Task: estimate the r²SCAN result for interstitial C next to interstitial N in diamond cubic Si (Fd-3m) (charge 0, Cs symmetry, local vibrational mode: the highest of 6, shared by the defect's N and C).
Answer: change in harmonic vibrational frequency on ¹⁵N labelling of the ¹⁴N atom of the defect -7.0 cm⁻¹, harmonic isotope shift ν(¹³C) − ν(¹²C) for substitution of the defect C atom -25.9 cm⁻¹ and Δω_harm (²⁸Si→³⁰Si, one Si at 1.79 Å from defect C) -2.1 cm⁻¹

Q: What does B3LYP-D4/C-PCM give for the second transition state in the aqueous cleavage of the Ge-N bond of Ge(OH)3-NHGeH3 (a cluster model of germanium oxynitride) by HF2⁻ (3 further explicit waters, etchant at 1 mol/L, associative path; at this point: Ge-F forms)?
A: The Ge–N distance to the leaving group is 2.024 Å, the imaginary frequency (absolute value) is 112 cm⁻¹, the germanium–fluorine separation along the forming bond is 2.482 Å and the angle between the forming bond and the leaving-group bond is 84 degrees.

Q: What does PBE0-D3(BJ)//ωB97X-D3(BJ) give for gaseous IrF3Cl (name: chlorotrifluoroiridium) (remark: not checked against measurements)?
A: The vertical ionisation energy (VIE) is 11.69 eV, the vertical electron affinity (VEA) is 3.99 eV, the adiabatic EA is 4.20 eV and the vertical detachment energy of the anion is 4.47 eV.

Task: estimate the r²SCAN result for Al on Ga's site next to interstitial H in InGaZnO4 (P2/m) (Ga and Zn ordered in rows, charge +1, C1 but nearly Cs symmetry, local vibrational mode: the 2nd highest of 4, a bend or wag of H across its bond to O).
Answer: harmonic wavenumber shift Δν for ¹⁸O-for-¹⁶O substitution at one oxygen atom 0.97 Å from the defect's hydrogen -2.7 cm⁻¹

Task: estimate the r²SCAN result for an O atom (bonded to 4 In; 3.23 Å from the defect) at an O vacancy (charge +2; the missing O was bonded to 3 In; nearest metals In at 2.2 Å, In at 2.6 Å, In at 2.7 Å, In at 3.4 Å and In at 3.7 Å) in amorphous In2O3 (remark: not checked against measurements; a learned potential made the glass; includes a lasting rearrangement of the glass; without the cell's charged background, about 0.2 eV higher per unit of positive charge; with the core hole its sign may differ).
Answer: O 1s binding energy shift without final-state effects, relative to the O average in the defect-free film 0.27 eV and initial-state O 1s core-level binding energy shift relative to the same atom in the defect-free structure 0.15 eV

Q: What does rev-vdW-DF2//r2SCAN+rVV10 give for the reaction Ga* + 3 F* → Ga vacancy + GaF3(g) at a top Ga atom (originally bonded to 3 F and 2 O) on fluorinated β-Ga2O3(010), with 11.6 F per nm² (1.37 nm² cell) (remark: not checked against measurements; the surface is metastable, as it has a lower form)?
A: The desorption energy of the etching product is 3.98 eV.

Q: What does r2SCAN on HSE06 geometries give for the vacancy–vacancy complex (V_Si–V_C) in 3C-SiC (F-43m) (3C, charge state +1, S = 3/2, approx. C_3v symmetry) (remark: such values missed their lab check; a state with opposed spins is lower; not HSE06's ground state; not corrected for spin contamination)?
A: The spin-spin dipolar zero-field splitting parameter D is 1520 MHz and the magnitude of the zero-field splitting parameter E (spin-spin contribution only) is 0.00 MHz.

Q: What does harmonic transition-state theory on optB88-vdW//rev-vdW-DF2 give for the reaction C2H4* → CH2CH* + H* on Al/Ni-terminated NiAl(110) precovered with 6.4 Al(CH3) per nm² (0.94 nm² cell) (remark: the same calculation in rev-vdW-DF2 missed its lab check on clean surfaces' barriers; the layer rearranges into a higher form than its reference, and a lower one may exist; only an estimate, as no saddle converged)?
A: The log10 of the forward rate coefficient in s⁻¹ at 200 °C is -4.6, the log10 of the forward rate coefficient in s⁻¹ at 300 °C is -1.9, the log10 of the forward rate coefficient in s⁻¹ at 400 °C is -0.1, the log₁₀(k_−1/s⁻¹), reverse step, per site with θ = 1 for each reacting adsorbate, T = 300 °C is 7.6 and the log10 of the unblocked reaction probability per gas-surface encounter at 300 °C (no blocking by the layer) is -14.3.